1. adsorbate-free Pt(111), Si atom (in Cl3Si; bonded to 3 Cl, and to Pt of the surface) of reacted Si2Cl6 (split into Cl3Si (on Pt), Cl2Si (on Pt) and Cl (on Pt)), coverage 0.94 per nm²: r2SCAN ΔSCF on r2SCAN+rVV10 geometries (remark: not checked against measurements; other products may be lower) core-level Si 2p3/2 binding-energy shift (relative to Si bonded to 3 Cl and Si in gaseous Si2Cl6, after adding the adsorbate-free surface's work function) -1.93 eV, initial-state part of the Si 2p3/2 shift (relative to Si bonded to 3 Cl and Si in gaseous Si2Cl6, after adding the adsorbate-free surface's work function) 0.26 eV, final-state (screening) part of the Si 2p3/2 shift (relative to Si bonded to 3 Cl and Si in gaseous Si2Cl6, after adding the adsorbate-free surface's work function) -2.19 eV
2. adsorbate-free W(110), Si atom (bonded to 2 H, and to 3 W of the surface) of intact adsorbed Si2H6, coverage 0.88 per nm²: RPBE ΔSCF on r2SCAN+rVV10 geometries (remark: not checked against measurements; partly dissociated, with a bond stretched by over 18%; at best metastable, as a reacted form is lower) core-level Si 2p3/2 binding-energy shift (relative to Si bonded to 3 H and Si in gaseous Si2H6, after adding the adsorbate-free surface's work function) -1.93 eV
3. adsorbate-free Al(111), Si atom (in C3H9Si; bonded to 3 C, and to Al of the surface) of the adsorbed product of the step SiHMe3 → SiMe3* + H*, coverage 0.91 per nm²: PBEsol ΔSCF on r2SCAN+rVV10 geometries (remark: not checked against measurements; the product may have lower forms) core-level Si 2p3/2 binding-energy shift (relative to Si bonded to H and 3 C in gaseous SiHMe3, after adding the adsorbate-free surface's work function) -2.44 eV
4. clean Cu2O(111) surface, Si atom (in Cl2HSi; bonded to H and 2 Cl, and to O of the surface) of reacted SiHCl3 (split into Cl2HSi (on Cu and O) and Cl (on Cu)), coverage 0.81 per nm²: r2SCAN ΔSCF on r2SCAN+rVV10 geometries (remark: not checked against measurements; another termination may be more stable; the surface is metastable, as it has a lower form; includes a rearrangement of the slab; other products may be lower; less sure, as electrons probably drifted into a level that the hole pulls down) core-level Si 2p3/2 binding-energy shift (relative to Si bonded to H and 3 Cl in gaseous SiHCl3) -1.46 eV, final-state (screening) part of the Si 2p3/2 shift (relative to Si bonded to H and 3 Cl in gaseous SiHCl3) -1.79 eV
5. bare NiSi(010), in the setting Pnma, whose b is the shortest axis, Si atom (in C3H9Si; bonded to 3 C, and to Si of the surface) of reacted SiMe3(NHSiMe3) (split into C3H9Si (on Si) and C3H10NSi (on Si)), coverage 0.44 per nm²: r2SCAN ΔSCF on r2SCAN+rVV10 geometries (remark: not checked against measurements; the thin slab distorts; the surface is metastable, as it has a lower form; other products may be lower) core-level Si 2p3/2 binding-energy shift (relative to Si bonded to N and 3 C in gaseous SiMe3(NHSiMe3), after adding the adsorbate-free surface's work function) -1.59 eV, initial-state part of the Si 2p3/2 shift (relative to Si bonded to N and 3 C in gaseous SiMe3(NHSiMe3), after adding the adsorbate-free surface's work function) 0.81 eV, final-state (screening) part of the Si 2p3/2 shift (relative to Si bonded to N and 3 C in gaseous SiMe3(NHSiMe3), after adding the adsorbate-free surface's work function) -2.40 eV
6. bare diamond(100), with symmetric dimers (2×1), Si atom (in Cl3Si; bonded to 3 Cl, and to C of the surface) of reacted SiCl4 (split into Cl3Si (on C) and Cl (on C)), coverage 0.99 per nm²: HSE06 ΔSCF on r2SCAN+rVV10 geometries (remark: not checked against measurements; other products may be lower) core-level Si 2p3/2 binding-energy shift (relative to Si bonded to 4 Cl in gaseous SiCl4) -1.81 eV
7. hydroxylated alpha-phase Al2O3 (0001) with 15.3 × 10¹⁴ bridging OH groups per cm², Si atom (in a molecule with no bond to the surface; bonded to 2 H and 2 N) of intact adsorbed SiH2(NEt2)2, coverage 0.73 per nm²: PBEsol ΔSCF on r2SCAN+rVV10 geometries (remark: not checked against measurements) core-level Si 2p3/2 binding-energy shift (relative to Si bonded to 2 H and 2 N in gaseous SiH2(NEt2)2) -0.81 eV
8. (001) facet of monoclinic-phase HfO2, fluorinated to 7.6 bridging F per nm², Si atom (bonded to 4 F, and to O of the surface) of intact adsorbed SiF4, coverage 0.95 per nm²: PBEsol ΔSCF on r2SCAN+rVV10 geometries (remark: not checked against measurements; one of several forms of this termination; the surface is metastable, as it has a lower form; at best metastable, as a reacted form is lower) core-level Si 2p3/2 binding-energy shift (relative to Si bonded to 4 F in gaseous SiF4) -2.14 eV
9. adsorbate-free Rh(111), Si atom (bonded to H and 3 Cl) of intact adsorbed SiHCl3, coverage 1.01 per nm²: RPBE ΔSCF on r2SCAN+rVV10 geometries (remark: not checked against measurements; at best metastable, as a reacted form is lower) core-level Si 2p3/2 binding-energy shift (relative to Si bonded to H and 3 Cl in gaseous SiHCl3, after adding the adsorbate-free surface's work function) -1.51 eV
10. adsorbate-free Pd(111), Si atom (in Cl3Si; bonded to 3 Cl, and to 3 Pd of the surface) of reacted SiHCl3 (split into Cl3Si (on Pd) and H (on Pd)), coverage 0.95 per nm²: r2SCAN ΔSCF on r2SCAN+rVV10 geometries (remark: not checked against measurements; other products may be lower) core-level Si 2p3/2 binding-energy shift (relative to Si bonded to H and 3 Cl in gaseous SiHCl3, after adding the adsorbate-free surface's work function) -3.20 eV, initial-state part of the Si 2p3/2 shift (relative to Si bonded to H and 3 Cl in gaseous SiHCl3, after adding the adsorbate-free surface's work function) -0.08 eV, final-state (screening) part of the Si 2p3/2 shift (relative to Si bonded to H and 3 Cl in gaseous SiHCl3, after adding the adsorbate-free surface's work function) -3.12 eV
11. bare, unpassivated (-111) surface of the monoclinic polymorph of ZrO2, Si atom (bonded to 4 Cl, and to O of the surface) of intact adsorbed SiCl4, coverage 0.75 per nm²: r2SCAN ΔSCF on r2SCAN+rVV10 geometries (remark: not checked against measurements; at best metastable, as a reacted form is lower) core-level Si 2p3/2 binding-energy shift (relative to Si bonded to 4 Cl in gaseous SiCl4) -2.05 eV, initial-state part of the Si 2p3/2 shift (relative to Si bonded to 4 Cl in gaseous SiCl4) -0.66 eV, final-state (screening) part of the Si 2p3/2 shift (relative to Si bonded to 4 Cl in gaseous SiCl4) -1.39 eV
12. clean β-Si3N4(0001) surface, Si atom (in Cl4Si2; bonded to 3 Cl and Si, and to N of the surface) of reacted Si2Cl6 (split into Cl4Si2 (on N and Si) and 2 × Cl (on Si)), coverage 0.67 per nm²: HSE06 ΔSCF on r2SCAN+rVV10 geometries (remark: not checked against measurements; the surface is metastable, as it has a lower form; other products may be lower) core-level Si 2p3/2 binding-energy shift (relative to Si bonded to 3 Cl and Si in gaseous Si2Cl6) -0.68 eV